Simulation summary

Compound, Symmetry, Functional, Result
tetragonal thulium palladium arsenide TmPd5As, P4/mmm, DFT-r2SCAN, volume 16.6 Å^3/atom
hexagonal intermetallic NdCoZn4, P-6m2, DFT-r2SCAN, enthalpy of formation -0.24 eV atom⁻¹